Simulation summary

Q: What does r²SCAN+D3(BJ) give for a neutral Se vacancy in Mo2SeTe3 [P21/m] (24-atom cell)?
A: The mean radial displacement of the defect's first coordination shell (positive outward) is -0.034 Å and the displacement d_max of the most displaced host atom is 0.163 Å.

Task: estimate the r²SCAN result for Y4HfTi2SnO14 [C2/m].
Answer: formation energy per atom -3.56 eV atom⁻¹

Task: estimate the PBE+D3(BJ) result for a 2D form of Ce2TeI2 [R-3m] (2 layers).
Answer: workfunction 3.79 eV

Task: estimate the MACE-MPA-0 (machine-learned potential) result for the (010) TiTaAl6 surface [C2/m] (5.7 Å film).
Answer: surface energy σ 1.90 J/m²

Task: estimate the PW91 result for HfTaO4 [R-3m].
Answer: density of states within about 0.2 eV of the Fermi energy 0.883 states/eV per atom

Task: estimate the r²SCAN result for alpha-Sn.
Answer: density of states within about 0.4 eV of the Fermi energy 0.054 states/eV per atom

Task: estimate the r²SCAN result for the (001) TaMoO4 surface [P21/c] (7.4 Å film).
Answer: density of states within about 0.2 eV of the Fermi energy 0.299 states/eV per atom

Experimentally, HfO2 (monoclinic, P21/c) has a band gap of 6.0 eV (approximate).
Q: What does LAK give for rutile HfO2?
A: The calculated widest DOS gap near the Fermi level EF is 4.511 eV and the calculated energy gap between occupied and unoccupied states is 4.511 eV.

Task: estimate the PET-OMat-S (machine-learned potential) result for CsK3Cl4 [R-3m].
Answer: VRH shear modulus G 8.14 GPa, modulus of elasticity (Hill average) 20.61 GPa, single-crystal elastic constant C11 24.33 GPa, single-crystal elastic constant C12 8.16 GPa, single-crystal elastic constant C13 11.03 GPa and single-crystal elastic constant C33 23.58 GPa

Q: What does revPBE+D3(BJ) give for neutral Sb on the Se site (Sb_Se) (3-fold site) in a sheet of Sb2Se3 (35-atom cell, Se-rich) (remark: doubtful: it includes the strain energy of another functional's geometry)?
A: The energy of formation is 1.80 eV.

Task: estimate the PBE result for the (11-20) ordered In0.5Al0.5P0.5As0.5 surface [P3m1] (4.1 Å film).
Answer: average nearest-neighbour interatomic distance 2.402 Å, z_max − z_min of the slab's atomic positions 2.891 Å and shortest interatomic contact 2.316 Å

Task: estimate the PBEsol result for the (110) TaWMo2 surface [Fm-3m] (9.1 Å film).
Answer: workfunction 4.68 eV

Task: estimate the PBE result for As at the S position (As_S) (next to 3 V) in WVS4 [P-6m2] (6.25% As).
Answer: density of states within about 0.4 eV of the Fermi energy 0.342 states/eV per atom, spin polarization near the Fermi level -6.70 %, total spin moment ms of the cell 3.232 μB and maximum atom-resolved spin moment 0.922 μB

Q: What does MS2 give for the (10-10) HfN surface [P63/mmc] (8.2 Å film)?
A: The density of states within about 0.2 eV of the Fermi energy is 0.343 states/eV per atom.

Task: estimate the PBE+D3(BJ) result for Ga2SSe [P-6m2].
Answer: formation energy per atom -0.64 eV atom⁻¹

Q: What does PBEsol give for the (11-20) ordered Ga0.5Al0.5N surface [P3m1] (6.3 Å film)?
A: The surface energy σ is 2.10 J/m².